Within HSE06 hybrid DFT, Al replacing Ti in monoclinic MgTiTa2O8 (space group C2) (1-in-4 replacement) (remark: doubtful: it includes the strain energy of another functional's geometry) is found to have a substitutional energy of 3.74 eV.